Simulation summary

DFT-r2SCAN gives CaGe in Cmcm (+3% biaxial strain in the (001) plane) (remark: without LO-TO splitting) a top optical phonon of 212 cm-1.

PET-OMAD-S (machine-learned potential) gives Li2CdGeS2Se2 in C2 an energy of formation of -0.80 eV/atom.

PBEsol+SOC gives Cs2MoOBr5 in I4mm (-3% biaxial strain in the (001) plane) a net moment of 0.11 μB/atom.

DFT-HSE06 predicts that Cu1 Ir1 Sc1 in #63 has a density of states within about 0.2 eV of the Fermi level of 0.377 states/eV per atom, a shear modulus (Hill average) of 50.91 GPa, a Young's modulus (Hill average) of 137.3 GPa, a Poisson's ratio (Hill average) of 0.349, a longitudinal speed of sound in a polycrystal of 4.597 km/s and a transverse speed of sound in a polycrystal of 2.216 km/s.

SOGGA11-X gives Mg1 O3 Sn1 in #11 (+1.5% biaxial strain in the (001) plane) a calculated smallest direct gap of 5.376 eV.

N12-SX gives NiAuPb2 in P-3m1 (-2.4% biaxial strain in the (10-10) plane) a calculated band gap of 0.00 eV.

r2SCAN+rVV10 gives C4 Ta1 V3 in #221 (remark: doubtful: it includes the strain energy of another functional's geometry) an energy of mixing from TaC and VC in the Fm-3m structure of 47.53 meV/atom.

SevenNet-l3i5 (machine-learned potential) predicts that Al2 Co2 Ga1 Ir1 in #139 has a volume of 12.5 Å³/atom.

DFT-r2SCAN gives ordered Cd0.4Zn0.6S0.4Se0.6 in #44 (+0.5% biaxial strain in the (001) plane) a volume of 23.7 Å³/atom.

rVV10+SOC predicts that Mo1 S4 Se2 V2 in #164 has a density of states within about 0.2 eV of the Fermi level of 0.515 states/eV per atom, a largest spin moment on one atom of 0.707 μB and a largest orbital moment on one atom, in size of 0.010 μB.

DFT-r2SCAN gives Y2IrPdC in P4/mmm a density of states within about 0.2 eV of the Fermi level of 0.389 states/eV per atom, a Drude plasma energy (mean over directions) of 4.771 eV, a Drude plasma energy (in the basal plane) of 3.627 eV, a Drude plasma energy (along c) of 6.479 eV, a resistivity times mean free path, ρλ (mean over directions) of 14.80 10⁻¹⁶ Ω m² and a resistivity times mean free path, ρλ (in the basal plane) of 23.67 10⁻¹⁶ Ω m².

DFT-PBEsol gives Ge1 Zr1 in #225 a phonon-limited resistivity at 300 K of 31.2 μΩ cm. In the lab, Ge1 Zr1 (Pnma) shows a resistivity of 61.8 μΩ cm (298 K).

DFT (LDA) gives Pt1 Rh3 in #65 (on the lattice of PtPd3) a density of states within about 0.2 eV of the Fermi level of 1.583 states/eV per atom and a mean Fermi velocity of 3.919 10⁵ m/s.

r2SCAN+D4 predicts that ordered AlAs0.25Sb0.75 in #25 (remark: doubtful) has a static permittivity of 11.3.

DFT-PBEsol gives FrAgHgS2 in I-4m2 a bulk modulus of 31 GPa.

PET-OMAD-S (machine-learned potential) gives B2 C1 Se1 in #122 a bulk modulus of 198 GPa.

HSE12s gives N1 Nb2 Zr1 in #129 (remark: without LO-TO splitting) a top optical phonon of 560 cm-1.

DFT-PBEsol gives Cu1 Pt1 Zr6 in #200 a lowest optical phonon at the zone centre (negative if imaginary) of 95.42 cm⁻¹.

HISS predicts that O5 V1 W1 in #85 (remark: doubtful) has a hole mass (harmonic mean over directions) of 4.073 m_e.

DFT-r2SCAN gives Al1 Ga3 N1 P3 in #160 a calculated smallest direct gap of 0.471 eV.

DFT-PBEsol predicts that K2TeS3 in Cc has a static permittivity of 8.1.

DFT-HSE06 predicts that Nb8Ni3Ru in C2/m (-1% biaxial strain in the (001) plane) has a volume of 15.4 Å³/atom.

DFT-HSE06 predicts that Ga1 Hf1 Pt1 in #187 has a volume of 17.2 Å³/atom.

DFT-r2SCAN predicts that Ag1 Al1 S2 in #160 has a calculated band gap of 2.17 eV. Measurements on Ag1 Al1 S2 (chalcopyrite, I-42d) find a band gap of 3.13 eV.

DFT-HSE06 predicts that YAu5 in P6/mmm (on the lattice of YZn5) has a calculated band gap of 0.00 eV.

PET-OMat-S (machine-learned potential) gives ordered Cd0.8Mg0.2S0.8Se0.2 in #160 an elastic constant C44 of 15.20 GPa, a Poisson's ratio (Hill average) of 0.347, a longitudinal speed of sound in a polycrystal of 4.163 km/s, a transverse speed of sound in a polycrystal of 2.013 km/s and an elastic Debye temperature of 226.6 K.

DFT-PBEsol predicts that ordered Ge0.625Si0.375 in #8 (+2% biaxial strain in the (010) plane, other dimensions held) (remark: without LO-TO splitting) has a top optical phonon of 387 cm-1.

mBEEF gives ordered Sc0.25Ga0.5Al0.25N in #38 a volume of 11.9 Å³/atom.

EAM (force field) gives Ta1 W4 in #166 (+2% biaxial strain in the (11-20) plane) a lowest optical phonon at the zone centre (negative if imaginary) of 131.4 cm⁻¹.

DFT-PBEsol gives AlB2-type HfB2 in P6/mmm a resistivity times mean free path, ρλ (along c) of 23.95 10⁻¹⁶ Ω m².

DFT (LDA) gives K1 O1 Tl1 in #166 an elastic constant C13 of 21.90 GPa, an elastic constant C33 of 25.20 GPa, an elastic constant C44 of 15.04 GPa and a Poisson's ratio (Hill average) of 0.363.

rVV10 predicts that O8 Se3 Te1 in #40 (-2% uniaxial strain along [010]) has a calculated band gap of 2.74 eV.